First-principles data

RPBE run on Al diffusion along the coincidence-site-lattice interface between Ru(0001) and Ti-terminated TiN(111), 16:13 surface unit cells, twist angle 13.9°, in-plane strain in TiN of 0.3% and 0.3% (remark: the same calculation in r2SCAN missed its lab check; an idealized interface) finished: Em of the Al–vacancy complex on Ru sites, ∥ [2-1-10] = 1.96 eV, Em of the Al–vacancy complex on Ru sites, ∥ [01-10] = 1.96 eV